Crystal & Symmetry & Case & Theory & net magnetization [μB/atom] & observed \\
\hline
TiMnSi$_2$ & P2$_1$, monoclinic & +0.5% strain applied along the [001] axis & PBEsol & 0.1 & - \\
NaMn$_2$InTe$_4$ & I$\bar{4}$2m, tetragonal & uniaxially strained by +4.5% along [110], zero transverse strain & r²SCAN & 0.0 & - \\
triiron nitride & P6$_3$22, hexagonal & +1% equibiaxial strain in (11$\bar{2}$0) & PBEsol & 1.5 & unstrained Fe3N (P6322): saturation moment per atom = 1.51 μB (average per Fe atom) \\
Ni2P2S3Se3 & R3 & - & r²SCAN & 0.0 & - \\
MnRuO$_3$ & R3c, rhombohedral & -1% equibiaxial strain in (0001) & RPBE & 0.6 & - \\
Fe$_5$Ni & P$\bar{6}$m2, hexagonal & constrained to the Ru$_5$Ni lattice & LDA & 2.3 & - \\
VMoSe4 & P-6m2 & - & LDA & 0.1 & - \\
Cr4S3Se3 & R3 & - & HSE06 & 0.0 & - \\